Calculated properties

zinc-blende GaP [F4̄3m, cubic], (O_P + Si_Ga) complex, charge -1, spin 1/2, about C1 symmetry, nucleus: Ga with 3 P at 2.42 to 2.57 Å and 1 Ga at 2.81 Å, 2.81 Å from the atom with the most spin by DD-PBE0 on HSE06 geometries (remark: this charge is never the stable one) → spin-up minus spin-down electron count in the atom's Voronoi cell 0.157 electrons
cubic Y₂O₃, Al_Y, charge +2, spin 1, on the Y site with 6 O at a mean 2.28 Å, about C2 symmetry, nucleus: Y with 6 O at 2.22 to 2.43 Å, 2.24 Å from the atom with the most spin, mean of 2 alike by PBEsol on HSE06 geometries → spin-up minus spin-down electron count in the atom's Voronoi cell -0.012 electrons